Simulation summary

* trigonal ZrTiCSe in P-3m1: r2SCAN mean Bader charge on zirconium atoms 1.77 e, mean Bader charge on titanium atoms 1.60 e, mean Bader charge on carbon atoms -2.13 e, mean Bader charge on selenium atoms -1.24 e
* monoclinic Rb3ErBi2S6 in C2/m: r²SCAN+rVV10 mean Bader charge on rubidium atoms 0.80 e, mean Bader charge on erbium atoms 1.98 e, mean Bader charge on bismuth atoms 1.39 e, mean Bader charge on sulfur atoms -1.19 e
* tetragonal MgIn3Sn4 in P4/mmm: r2SCAN mean Bader charge on magnesium atoms 1.46 e, mean Bader charge on indium atoms 0.13 e, mean Bader charge on tin atoms -0.46 e
* monoclinic Sr2GeS4 in P2_1/m: r²SCAN+rVV10 mean Bader charge on strontium atoms 1.57 e, mean Bader charge on germanium atoms 1.41 e, mean Bader charge on sulfur atoms -1.14 e
* tetragonal TaNb2Ir3 in P4/mmm: r2SCAN mean Bader charge on tantalum atoms 1.33 e, mean Bader charge on niobium atoms 1.22 e, mean Bader charge on iridium atoms -1.25 e
* tetragonal NbRuPt2 in P4/mmm: r2SCAN mean Bader charge on niobium atoms 1.59 e, mean Bader charge on ruthenium atoms -0.14 e, mean Bader charge on platinum atoms -0.73 e
* tetragonal InSn3Se4 in P4/mmm: r²SCAN+rVV10 mean Bader charge on indium atoms 0.86 e, mean Bader charge on tin atoms 0.92 e, mean Bader charge on selenium atoms -0.90 e
* Ba3Th2ZrAs6 in C2/m: r²SCAN+rVV10 mean Bader charge on barium atoms 1.30 e, mean Bader charge on thorium atoms 2.01 e, mean Bader charge on zirconium atoms 1.85 e, mean Bader charge on arsenic atoms -1.63 e
* tetragonal NiPtAu2 in P4mm: r2SCAN mean Bader charge on nickel atoms 0.46 e, mean Bader charge on platinum atoms -0.27 e, mean Bader charge on gold atoms -0.10 e
* tetragonal CaLaSn in P4/nmm: r2SCAN mean Bader charge on calcium atoms 1.20 e, mean Bader charge on lanthanum atoms 1.17 e, mean Bader charge on tin atoms -2.37 e
* Y6P2Te3Se in C2/m: r²SCAN+rVV10 mean Bader charge on yttrium atoms 1.71 e, mean Bader charge on phosphorus atoms -2.17 e, mean Bader charge on tellurium atoms -1.43 e, mean Bader charge on selenium atoms -1.63 e
* tetragonal SrRh2Zn2 in I4/mmm: r2SCAN mean Bader charge on strontium atoms 1.38 e, mean Bader charge on rhodium atoms -0.81 e, mean Bader charge on zinc atoms 0.12 e